{"formula": "LaPdAg2", "sg": "R3m", "xc": "DFT-HSE06", "density of states within about 0.2 eV of the Fermi level [states/eV per atom]": 0.397, "mean Fermi velocity [10⁵ m/s]": 6.405}